Formula, Symmetry, System, Functional, Remark, Result, expt.
γ-CuBr, F-43m, -, r²SCANh, -, computed minimum direct band gap 1.79 eV; mass per unit volume 5.23 g/cc; formation energy ΔE_cp relative to the most competing phases -30 meV per atom, "band gap 3.0 eV (zincblende, direct, approximate), density 5.26 g/cm³ (sphalerite, shock-synthesized, metastable contracted cell)"
Ni₂AlO₅B, Pbam, -, r²SCAN+U, -, mass per unit volume 4.87 g/cc; formation energy ΔE_cp relative to the most competing phases -24 meV per atom, "density 4.65 g/cm³ (X-ray density, X-ray diffraction)"
GaCa₂Li, Fm-3m, -, DFT-r2SCAN, -, average volume per atom 26 Å3/atom, -
TiMn4ZnGa2, I41/amd, -, DFT-PBEsol, -, total magnetic moment per atom 0.9 μ_B/atom, -
CeCs₂O₃, Cmc2₁, -, DFT-r2SCAN, -, total magnetic moment per atom 0.0 μ_B/atom, -
FeY₃O₆, Amm2, "double counting: following, kelvin: 600", "PBEsol+DMFT at 600 K, paramagnetic", -, paramagnetic DMFT band gap 4.1 eV; maximum single-axis long-lived local moment of the paramagnetic phase from DMFT 4.7 Bohr magnetons; largest unscreened (instantaneous) local moment along one axis within DMFT 4.69 Bohr magnetons, -
Ta5Sb4, I4/m, -, DFT-r2SCAN, -, total magnetic moment per atom 0.0 μ_B/atom, -
PdBF₅, P-1, -, DFT-r2SCAN, -, average volume per atom 12 Å3/atom, -
(H₃O)Cl₃·H₂O, Pc, -, r²SCAN+D4, -, computed E_g 3.5 eV, -
UAsP, P4/nmm, -, DFT-r2SCAN, -, −ΔE_rxn with H2O(s) 1.15 eV per molecule, -
Ir₂Np₂Si, I4/mmm, -, DFT-r2SCAN, -, total magnetic moment per atom 0.0 μ_B/atom, -
Mo₅Sb₄, I4/m, -, DFT-r2SCAN, -, mass per unit volume 9.01 g/cc; formation energy ΔE_cp relative to the most competing phases 55 meV per atom; cohesive energy (E_coh) 4.20 eV/atom; total DOS at the Fermi energy 0.56 per eV per atom, -
Au4In3Sn5, P-43m, -, DFT-r2SCAN, -, mass per unit volume 9.67 g/cc; formation energy ΔE_cp relative to the most competing phases 24 meV per atom; cohesive energy (E_coh) 3.25 eV/atom; total DOS at the Fermi energy 0.34 per eV per atom, -
ScCeS₂, Fd-3m, -, DFT-PBE, -, bulk modulus K 87 GPa, -
K2NaPuF6, Fm-3m, -, DFT-r2SCAN, the magnetic order is undecided, site magnetic moment (max.) 4.33 Bohr magnetons; saturation magnetisation μ_0M_s 0.33 T; energy advantage of parallel spin alignment over the best alternative arrangement 0.0 meV per magnetic atom, -
Y₃Yb₂P₄, R-3m, -, DFT-r2SCAN, -, heat of formation -1.6 eV/atom, -
Hf₂BiNaO₆, Pmc2₁, -, DFT-HSE06, -, computed minimum direct band gap 5.05 eV, -
P3O4F5, P1, -, r²SCAN+D4, -, mass per unit volume 2.45 g/cc; formation energy ΔE_cp relative to the most competing phases 36 meV per atom, -
K2NaSb, P63/mmc, -, DFT-HSE06, -, computed E_g 1.0 eV, -
BiSrCs, Pnma, -, DFT-r2SCAN, -, mass per unit volume 5.11 g/cc; formation energy ΔE_cp relative to the most competing phases 19 meV per atom; cohesive energy (E_coh) 2.48 eV/atom, -
CuAl2-type NiTa₂, -, -, DFT-r2SCAN, -, heat of formation -0.3 eV/atom, -
Li₆TeS₂, I4/mmm, -, HSEsol, -, total magnetic moment per atom 0.0 μ_B/atom, -
CdLa₃NaO₆, R-3c, -, r²SCANh, -, computed minimum direct band gap 5.08 eV; mass per unit volume 6.59 g/cc; formation energy ΔE_cp relative to the most competing phases 41 meV per atom, -
FeO, I4₁/acd, -, r²SCAN+U, -, heat of formation -1.4 eV/atom, "FeO (wüstite, Fm-3m): formation enthalpy -272 kJ/mol (298.15 K, actual composition about Fe0.95O)"
Hf₂SrO₄F₂, C2/c, -, "r²SCAN+rVV10, harmonic", -, lowest optical phonon frequency ω_opt(Γ) in r2SCAN (< 0 if imaginary) 103 cm⁻¹; r2SCAN wavenumber of the highest optical mode at Γ excluding the non-analytical term 704 cm⁻¹; minimum r2SCAN phonon frequency at cell-doubling zone-boundary points (negative if imaginary) 51 cm⁻¹; r2SCAN most negative phonon frequency (0 if no imaginary modes) 0 cm⁻¹; maximum phonon frequency (r2SCAN) 717 cm⁻¹; r2SCAN phonon frequency averaged over all modes 327 cm⁻¹, -
NiLaO₃, Pm-3m, -, DFT-r2SCAN, the magnetic order is undecided, site magnetic moment (max.) 1.00 Bohr magnetons; saturation magnetisation μ_0M_s 0.21 T; abs((N_↑ − N_↓)/(N_↑ + N_↓)) at E_F 100 %; energy advantage of parallel spin alignment over the best alternative arrangement 2 meV per magnetic atom, -
CuRbSb₂Te₄, P2/m, -, r²SCAN+rVV10, -, mass per unit volume 5.71 g/cc; formation energy ΔE_cp relative to the most competing phases 39 meV per atom; cohesive energy (E_coh) 2.89 eV/atom, -
Co₂Fe₂Y, I4/mmm, -, DFT-PBE, -, average volume per atom 15 Å3/atom, -
MnCaRb₂F₆, Fm-3m, -, DFT-r2SCAN, -, heat of formation -3.4 eV/atom, -
HfRb₂OF₄, P4/mmm, -, r²SCAN+rVV10, -, total magnetic moment per atom 0.0 μ_B/atom, -
AlPdHf, P-62c, -, DFT-r2SCAN, -, total magnetic moment per atom 0.0 μ_B/atom, -
LuBF₆, I-4, -, DFT-HSE06, -, computed minimum direct band gap 10.30 eV, -